Calculations on Fe3Ni7 (C2/m, No. 12) with r2SCAN yield an E_f of -0.11 eV/atom. Calculations on a P substitutional on Bi (PBi) in Bi2CaLi2Na2 (R-3m, No. 166) (1 out of 8) with r2SCAN yield a substitution energy of -0.05 eV. Calculations on Sn substituting for Mg in chalcopyrite MgSiAs2 (I-42d) (1 in 10) with r2SCAN yield a lattice parameter a of 5.985 angstrom, a lattice constant c of 10.59 angstrom, an average distance from the impurity site to the 4 nearest atoms of 2.834 angstrom and a change in average atomic volume of 1.395 %. Calculations on the (11-20) face of KO6RuTe (P312, No. 149) (7.8 Å slab) with PBEsol (remark: not the ground state) yield an average DOS within approximately ±0.2 eV of the Fermi level of 0.283 states/eV per atom, a spin polarization P close to the Fermi level of 36.37 % and a maximum spin magnetic moment on a single atom of 1.289 μ_B. With PBEsol, we obtain for a neutral Sn interstitial (Sn_i) in O6PbSnTi2 (Amm2, No. 38) (30-atom supercell) a greatest distance moved by any host atom of 1.068 angstrom. Calculations on the (100) face of Ba2FO3Y (P4/nmm, No. 129) (10.8 Å slab) with r2SCAN yield an ionization potential of 3.66 eV. Calculations on Ru3B (Cmcm) with r2SCAN yield an average DOS within approximately ±0.2 eV of the Fermi level of 0.763 states/eV per atom. Calculations on the (100) face of Ga2In2S5Se (C2, No. 5) (4.6 Å slab) with HSE06 yield an ionization potential of 6.56 eV. With OFR2, we obtain for a Ge substitutional on Ga (GeGa) in Al2As4BGa (Pmm2, No. 25) (1 out of 4) (remark: doubtful: it includes the strain energy of another functional's geometry) a substitution energy of 1.43 eV. Calculations on As substituting for Sb (site 1 of 3) in BiSb3S6 (P21/m) (5.56% As) with HSE06 yield a lattice parameter a of 11.52 angstrom, a cell length b of 3.851 angstrom, a lattice constant c of 11.98 angstrom, an average distance from the impurity site to the 3 nearest atoms of 2.314 angstrom and a change in average atomic volume of -0.332 %. With HSE06, we obtain for the (101) face of Ca4MgSr (P4/mmm, No. 123) (11.6 Å slab) an average DOS within approximately ±0.2 eV of the Fermi level of 0.947 states/eV per atom. Calculations on a C substitutional on N (CN) (site 3 of 3) in HfN6Ta5 (P-3m1, No. 164) (1 out of 24) with PBEsol yield a substitution energy of 1.51 eV.